First-principles data

Ag2SnGeBr6 in R3, No. 146, uniaxial strain ε = -3% along [0001] by r2SCAN+SOC -> strain-induced change in total energy 0.886 meV/atom, uniaxial normal stress (compression negative) -0.284 GPa
CaYIrRh3 in R3m, No. 160, shear strain of +2.4% between the [0001] and [1-100] directions by CHGNet 0.3.0 (machine-learned potential) -> strain-induced change in total energy 1.280 meV/atom, shearing stress 0.945 GPa